DFT results

With rev-vdW-DF2//r2SCAN+rVV10, we obtain for the reaction MoCl5 → MoCl4* + Cl* (dissociative adsorption) on pristine Ti(0001) surface (1.19 nm² cell) (remark: r2SCAN+rVV10 missed its lab check on barriers; its electronic state is in doubt; r2SCAN+rVV10's magnetism here may be an artefact) an activation energy with respect to the adsorbed reactant of 0.08 eV, a saddle-point energy relative to the separated reactants of -8.85 eV and a reverse activation barrier E_a(rev) of 1.92 eV.